{"formula": "Y5Ir2Pb", "sg": "#140", "xc": "DFT-r2SCAN", "remark": "metallic, and in good metals electrons carry most of the heat", "bulk modulus divided by modulus of rigidity": 2.88, "longitudinal acoustic velocity [km/s]": 3.37, "transverse elastic wave velocity vt [km/s]": 1.64, "mean sound velocity vm [km/s]": 1.84, "T_Debye [K]": 186, "glass limit of κ_lat [W/m·K]": 0.42}
{"formula": "KY3Ag2Se6", "sg": "C2/m", "xc": "DFT-HSE06", "calculated smallest direct band-gap energy Eg,dir [eV]": 2.83, "calculated band gap including spin-orbit coupling [eV]": 2.43}
{"formula": "Sn2Te2Se", "sg": "#166", "xc": "r2SCAN+rVV10", "wavelength of the dip in reflectivity [nm]": 520, "minimum reflectance of the dip [%]": 34}
{"formula": "Ag3AlSe3", "sg": "#14", "xc": "r2SCAN+rVV10", "EFG tensor eigenvalue Vzz for Al [×10²¹ V/m²]": -1.58, "quadrupole asymmetry parameter for aluminum": 0.85, "modulus of the aluminum nuclear quadrupole coupling e²Qq/h [MHz]": 5.59, "frequency of the uppermost Al NQR line [MHz]": 1.52}
{"formula": "Ta3V3Ir2", "sg": "R32", "xc": "DFT-r2SCAN", "tantalum 5d density of states at the Fermi energy per eV per tantalum atom": 0.27, "vanadium 3d density of states at the Fermi energy per eV per vanadium atom": 0.63, "iridium 5d density of states at the Fermi energy per eV per iridium atom": 0.20}
{"formula": "Ba2CaIn2Bi4", "sg": "#12", "xc": "r2SCAN+rVV10", "plasma frequency ωp [eV]": 3.07, "root-mean-square Fermi velocity [×10⁵ m/s]": 7.96, "ρ0λ product [×10⁻¹⁶ Ω m²]": 44.3, "plasma frequency along the direction where it is lowest [eV]": 0.86, "ωp,max [eV]": 3.86, "resistivity–mean free path product along the best axis [×10⁻¹⁶ Ω m²]": 30.9}
{"formula": "CsRbSiSeS2", "sg": "C2/m", "xc": "r2SCAN + SOC", "r²SCAN energy gap with spin-orbit interaction [eV]": 3.03}
{"formula": "Ti5Si", "sg": "#65", "xc": "DFT-r2SCAN", "average volume of titanium atoms by Bader partitioning [Å^3]": 14.9, "average volume of silicon atoms by Bader partitioning [Å^3]": 23.1}
{"formula": "AuCu3-type LuGa3", "xc": "DFT-r2SCAN", "CIE 1976 lightness": 87, "color coordinate a*": -1, "yellowness (b*)": -2, "chroma C*": 2}
{"formula": "Ti3NbAl3", "sg": "P63/m", "xc": "DFT-r2SCAN", "absorptive part ε2 of the interband dielectric function averaged from 800 to 2500 nm": 36}
{"formula": "BaP", "sg": "P-62m", "xc": "r2SCAN+rVV10", "bulk modulus divided by modulus of rigidity": 2.17, "longitudinal acoustic velocity [km/s]": 3.96, "transverse elastic wave velocity vt [km/s]": 2.11, "mean sound velocity vm [km/s]": 2.36, "T_Debye [K]": 219, "glass limit of κ_lat [W/m·K]": 0.44}
{"formula": "CsTlI4", "sg": "#14", "xc": "r2SCAN+rVV10", "average volume of cesium atoms by Bader partitioning [Å^3]": 42.8, "average volume of thallium atoms by Bader partitioning [Å^3]": 26.8, "average volume of iodine atoms by Bader partitioning [Å^3]": 50.9}
{"formula": "Li2Fe2SiO6", "sg": "#21", "xc": "r2SCAN+U", "cell volume per atom [Å³/atom]": 13.8}
{"formula": "TmIrGe", "sg": "Pnma", "xc": "DFT-r2SCAN", "heat of formation [eV/atom]": -1.06}
{"formula": "CsIrTaO6", "sg": "Imma", "xc": "DFT-r2SCAN", "hole effective mass along c [m0]": 5.3, "hole eff. mass (b direction) [m0]": 6.5, "hole effective mass along the a axis [m0]": 8.8}
{"formula": "Ru2Si", "sg": "#8", "xc": "DFT-r2SCAN", "CIE 1976 lightness": 79, "color coordinate a*": 3, "yellowness (b*)": 0.00, "chroma C*": 3}
{"formula": "RbLiSnS2", "sg": "#12", "xc": "r2SCAN+rVV10", "conduction-band mass along the layers [m0]": 0.30, "electron effective mass mn* (density of states) [m0]": 0.39, "Nc at 300 K [cm⁻³]": 6.1e+18, "spacing of the two lowest CBs [eV]": 0.53, "valence-band hole effective mass [m0]": 1.7, "hole eff. mass (in-plane) [m0]": 2.0}
{"formula": "C8H12F6N4O6S2Zn", "sg": "P-1", "xc": "r2SCAN+rVV10", "heat of formation [eV/atom]": -0.72}
{"formula": "Sc2ZrPd4Si4", "sg": "#71", "xc": "DFT-r2SCAN", "g(EF) [per eV per atom]": 0.59}
{"formula": "Nb4Ga2N", "sg": "#55", "xc": "DFT-r2SCAN", "CIE 1976 lightness": 78, "color coordinate a*": 0.00, "yellowness (b*)": 1, "chroma C*": 1}
{"formula": "Rb4Hg3Cl10", "sg": "#139", "xc": "r2SCAN+rVV10", "mean Bader charge on rubidium atoms [e]": 0.89, "mean Bader charge on mercury atoms [e]": 0.95, "mean Bader charge on chlorine atoms [e]": -0.64}
{"formula": "hexagonal perovskite BaVS3", "xc": "DFT-r2SCAN", "mean Bader charge on barium atoms [e]": 1.56, "mean Bader charge on vanadium atoms [e]": 1.60, "mean Bader charge on sulfur atoms [e]": -1.05}
{"formula": "Au4In3Sn", "sg": "#139", "xc": "DFT-r2SCAN", "cell volume per atom [Å³/atom]": 23.0}
{"formula": "NaTlIn2I4", "sg": "#10", "xc": "r2SCAN+rVV10 shifted to the HSE06 gap", "RI (long-wavelength limit)": 2.41, "high-frequency relative permittivity": 5.81, "589 nm refractive index": 2.71, "long-wavelength birefringence": 0.031, "birefringence at a wavelength of 589 nm": 0.037, "optical absorption edge at 1 μm⁻¹ (direct transitions only) [eV]": 2.13}